First-principles data

1. akimotoite (MgSiO$_{3}$) in R-3, no. 148, +3% (0001) biaxial strain, out-of-plane dimension fixed: GGA-PBEsol mean distance to the nearest neighbour 1.856 Å, shortest distance from Mg to its first shell of neighbours 2.041 Å, longest distance from Mg to its first shell of neighbours 2.225 Å